First-principles data

When a CuInP2S6-type monolayer of CuBiP2Se6 in its polar form (the polar form is taken with its dipole pointing up, doped by two symmetric gates, carriers at 300 K, atoms held fixed, steps are vacuum above minus below, each extrapolated to the plane midway between the outermost atoms) is calculated with PBEsol (remark: not checked against measurements), the potential step at a hole density of 10×10¹³ cm⁻² is 308.9 mV, the potential step at a hole density of 3×10¹³ cm⁻² is 322.6 mV, the potential step at a hole density of 1×10¹³ cm⁻² is 324.4 mV, the Δφ at zero carrier concentration is 324.5 mV, the Δφ (1×10¹³ electrons/cm²) is 313.2 mV and the Δφ (3×10¹³ electrons/cm²) is 300.0 mV.